Simulation summary

Al₃InO₈Zn₂ in No. 8 was studied in PW91, where its effective mass of electrons equals 0.29 m0. Within PBEsol, AlCu₂InTe₄ in No. 82 is found to have an effective mass of electrons of 0.06 m0. Al₄Cu₃LiO₈ in No. 5 (-1.5% biaxial strain in the (010) plane, other dimensions held) was studied in PBEsol, where its effective mass of electrons equals 0.62 m0. Cd₂Mg₂SSeTe₂ in No. 25 (-1% biaxial strain in the (001) plane) was studied in PBE, where its effective mass of electrons equals 0.14 m0. W3MoSe6Te2 in Pmm2 (+2% uniaxial strain along [001], other dimensions held) was studied in LDA (remark: doubtful: the k-points may have missed a band edge, or a crossing of bands), where its effective mass of electrons equals 0.63 m0. Pb3HfTi2O9 in Cmmm was studied in r2SCAN (remark: doubtful), where its effective mass of electrons equals 0.79 m0. SnSi5C6 in Cm (-2.4% biaxial strain in the (001) plane) was studied in r2SCAN, where its effective mass of electrons equals 0.37 m0. Within PW91, monoclinic BLiO₂ (at 6 GPa) (remark: doubtful) is found to have an effective mass of electrons of 1.68 m0.